Calculated properties

## aminated (001) surface of monoclinic HfO₂ with bridging NH₂ and OH densities of 3.8 and 3.8 nm⁻², respectively, reaction C4H9S* + H* → BuSH at a full inhibitor layer of butanethiol (bound by BuSH + NH2* → C4H9S* + NH3; 3.8 per nm²), 1.06 nm² supercell
optB88-vdW//r2SCAN+rVV10 results
remark: r2SCAN+rVV10 missed its lab check on layers' densities and losses; the slab has a lower form
reaction energy ΔE, products in the adsorbed state: 0.36 eV
reaction energy with products at infinite separation: 1.70 eV
product desorption energy: 1.34 eV

## pristine TiN(100), reaction MoCl5 → MoCl4* + Cl* at a full inhibitor layer of octylphosphonic acid (bound by OctPO3H2 → PC8H18O3* + ½ H2; 5.0 per nm²), 1.78 nm² supercell
optB88-vdW//r2SCAN+rVV10 results
remark: not checked against measurements; a product has no bond to the surface, and might desorb
reaction energy before product desorption, relative to the separated reactants: -1.73 eV

## non-crystalline SiO₂ with 4.1 surface OH groups per square nanometer, reaction O-[C10H23Si]* + MoO2Cl2 → O-MoOCl2(O[C10H23Si])* at a full inhibitor layer of (dimethylamino)dimethyl(octyl)silane (bound by SiMe2(nOct)(NMe2) + H* → SiC10H23* + C2H7N; 2.8 per nm²), 1.45 nm² supercell
optB88-vdW//r2SCAN+rVV10 results
remark: not checked against measurements; one patch of a glass that a learned potential made; the slab has a lower form
reaction energy before product desorption, relative to the separated reactants: -0.28 eV